DFT results

the gas-phase reaction HfCl4 + Si(OH)3(Si(OH)3) → Hf(Si(OH)3)Cl3 + SiCl(OH)3, second reactant: a molecular model of an oxygen vacancy, which is an Si-Si bond; surface modeled: silica; ωB97M-V//ωB97X-D3(BJ) (remark: another of the model's groups binds in the highest saddle, which may lie too low); Eckart tunneling factor at the highest transition state (100 °C) 1; Eckart tunneling factor at the highest transition state (200 °C) 1; Eckart tunneling factor at the highest transition state (300 °C) 1; Eckart tunneling factor at the highest transition state (400 °C) 1
single interstitial Au atom in a-Si2N2O, Fermi level at mid-gap; r2SCAN (remark: not checked against measurements; a learned potential made the glass; no lower charge was tried); most stable charge state -1 e
HF2⁻-mediated Sc–O bond scission in the Sc2O3 model cluster ScF2(H2O)-OSc(OH)2(H2O) in water, 3 further explicit waters, etchant at 1 mol/L, a path on which the metal first binds the new group; PBE0-D3(BJ)/SMD//B3LYP-D4 (remark: this method missed its lab check; includes the metal's uptake of water; the metal may hold too few waters; forms with a further bridge, which can be much lower, were left out); Gibbs energy of the third intermediate relative to the separated reactants (with the bond whole and a new group other than water on the metal, 25 °C) -91.6 kJ/mol; Gibbs energy of the fourth transition state relative to the separated reactants (Sc-O breaks, 25 °C) -82.4 kJ/mol; Gibbs energy of the product complex relative to the separated reactants (25 °C) -103.8 kJ/mol
previously adsorbate-free noncrystalline Al2O3 surface in which 9.9 oxygen atoms per nm² have been exchanged for sulfur, 1.11 nm² cell; r2SCAN+rVV10 (remark: a rebuilt layer, which a real surface needn't reach; one patch of a glass that a learned potential made; the slab may be too thin); mean Bader charge before the modification (surface Al bonded to 1 S of the added atoms) 2.58 e; mean Bader charge after the modification (surface Al bonded to 1 S of the added atoms) 2.55 e; mean length of the intact back bonds to O before the modification (surface Al bonded to 1 S of the added atoms) 1.820 Å; mean length of the intact back bonds to O after the modification (surface Al bonded to 1 S of the added atoms) 1.865 Å
InAl3P4 (P-43m, no. 215), Cr substitutional on Al, an ordered alloy; HSE06 (remark: this method missed its lab check on levels); emission width at 300 K (hole capture at charge -1) 0.26 eV
Al(iPr-amd)(C2H5) adsorbed on Al/Cu-terminated θ-CuAl2(101), iPr-amd: N,N'-diisopropylacetamidinate; rev-vdW-DF2; shortest bond from adsorbate Al to surface Cu 2.38 Å; shortest bond from adsorbate Al to surface Al 2.94 Å; shortest bond from adsorbate N to surface Al 2.09 Å; longest Al-C bond length within the adsorbate 2.46 Å; longest C-C bond length within the adsorbate 1.54 Å; longest Al-N bond length within the adsorbate 2.08 Å
one zirconium atom incorporated on the tungsten sublattice of tetragonal WSi2 at 1.2 Å below the silicon-terminated (112) face; BEEF-vdW on rescaled rev-vdW-DF2 geometries (remark: the same calculation in rev-vdW-DF2 missed its lab check on pure metals); substitution energy (Zr taken from solid Zr, W returned to solid W) -0.34 eV; segregation energy (from the like site 5.1 Å deep, negative if this site is favored) -0.76 eV
cubic diindium trioxide, N–Sn complex (N_O–Sn_In), charge +1, spin 1/2, on the In site with 6 O at a mean 2.18 Å, about C1 symmetry, nucleus: In with 5 O at 2.13 to 2.33 Å and 1 N at 2.22 Å, 2.22 Å from the atom with the most spin; PBEsol on HSE06 geometries; net spin on the atom (in its Voronoi cell) -0.005 electrons
SrTiO3 in the cubic Pm-3m structure with 12.5% of the Ti atoms replaced by Zr (2.1×10²¹ cm⁻³), periodic array of neutral dopants, at the undoped r2SCAN lattice, site symmetry m-3m; r2SCAN (remark: not checked against measurements; forms that distort the whole host were lower); mean nearest-neighbor distance of Zr 2.023 Å; displacement of Zr from the lattice site 0.00 Å; mean nearest-neighbor distance of the replaced atom in the undoped host 1.953 Å
amorphous mixed oxide of indium, gallium and zinc in the atomic proportions 4:1:1, In atom (bonded to 5 O and 1 H; to 6 O without the defect; 2.08 Å from the defect) at an O vacancy holding one H (charge +1; as H on metal; the missing O was bonded to 2 In, 1 Ga and 1 Zn; nearest metals Ga at 1.6 Å, Zn at 2.1 Å, In at 2.4 Å, In at 2.5 Å and Ga at 3.2 Å); LAK on r2SCAN geometries (remark: such values missed their lab check, which had only other elements; a learned potential made the glass); quadrupole coupling C_Q of ¹¹⁵In -157 MHz
wurtzite beryllium monoxide, Pb substitutional on Be; DD-RSH-CAM; zero phonon line (electron capture at charge +1) 6.52 eV; relaxation energy (electron capture at charge +1) 1.24 eV; mean phonon energy (electron capture at charge +1) 102 meV; lower bound on the Huang Rhys factor (electron capture at charge +1) 12.2; classical barrier to nonradiative capture (electron capture at charge +1) 5.60 eV; emission peak if radiative (electron capture at charge +1) 5.28 eV
amorphous In-Ga-O with In:Ga = 2:1, In atom (bonded to 5 O; 3.95 Å from the defect) at interstitial H (charge +1; as a hydroxyl; nearest metals In at 2.4 Å, In at 2.4 Å, In at 2.7 Å, Ga at 2.7 Å and Ga at 2.9 Å); r2SCAN (remark: such values missed their lab check, which had only other elements; a learned potential made the glass; the sign means little, as η is near 1); quadrupole coupling C_Q of ¹¹⁵In 193 MHz; field-gradient asymmetry η 0.94